Computed values

1. hexagonal KSrCO3F (P-6m2), under uniaxial strain of +4.5% in the [0001] direction: r2SCAN meta-GGA static dielectric constant 10.5
2. rhombohedral LiBiCl6 (R-3), under uniaxial strain of +2% in the [0001] direction: PET-OMat-S (machine-learned potential) (remark: without LO-TO splitting) highest zone-center phonon 259 cm-1